## tetragonal Ti2Co3Ni2Al3 (P4mm), P = 2 GPa
PBEsol+SOC results
DOS within ~0.2 eV of EF: 0.783 states/eV per atom
maximum spin magnetic moment on a single atom: 0.061 μB
max. abs. orbital moment on a single atom: 0.002 μB

## orthorhombic Ta5Ru (Cmmm), under +1.5% shear between [010] and [100]
rVV10 results
DOS within ~0.2 eV of EF: 0.814 states/eV per atom
total energy per atom referenced to zero strain: 0.890 meV per atom
shear component of the stress tensor: 1.114 GPa

## trigonal Ta2TiSiC4 (P3m1), -1% biaxial strain parallel to (10-10)
vdW-DF-C09 results
DOS within ~0.2 eV of EF: 0.446 states/eV per atom

## orthorhombic TaMnIrNi (Pmmm)
r2SCAN results
DOS within ~0.2 eV of EF: 0.502 states/eV per atom
mean magnitude of the group velocity on the Fermi surface: 4.152 10⁵ m/s
spin polarisation near the Fermi level: -75.22 %
maximum spin magnetic moment on a single atom: 3.172 μB

## tetragonal Hf2FeCu (P4/mmm)
PBEsol results
DOS within ~0.2 eV of EF: 0.800 states/eV per atom
mean magnitude of the group velocity on the Fermi surface: 2.885 10⁵ m/s
isotropic shear modulus μ (Hill approximation): 53.46 GPa
VRH-averaged elastic modulus E: 144.3 GPa
elastic constant C11: 240.5 GPa
elastic constant C12: 120.1 GPa

## orthorhombic HfNb3Mo2Ge4 (Amm2)
r2SCAN results
DOS within ~0.2 eV of EF: 0.518 states/eV per atom

## NbSn (R-3m)
r²SCAN+rVV10 results
DOS within ~0.2 eV of EF: 0.728 states/eV per atom
mean magnitude of the group velocity on the Fermi surface: 5.297 10⁵ m/s

## tetragonal Co3CuAl4 (P4/mmm)
WC results
DOS within ~0.2 eV of EF: 0.390 states/eV per atom

## orthorhombic SrPdS2O (Cmcm)
rMS-RPBEl results
DOS within ~0.2 eV of EF: 0.409 states/eV per atom

## monoclinic Ca2Fe2Pb2C (C2/m), -4.5% biaxial strain parallel to (001)
r2SCAN results
DOS within ~0.2 eV of EF: 0.573 states/eV per atom
total energy per atom referenced to zero strain: 28.43 meV per atom
⟨σ∥⟩ (tension positive): -4.815 GPa

## trigonal Co3AuAl4 (P3m1)
HSE06 results
DOS within ~0.2 eV of EF: 0.247 states/eV per atom
spin polarisation near the Fermi level: 33.38 %
maximum spin magnetic moment on a single atom: 2.025 μB

## trigonal PdPtNiTe6 (P312)
BLYP results
DOS within ~0.2 eV of EF: 0.458 states/eV per atom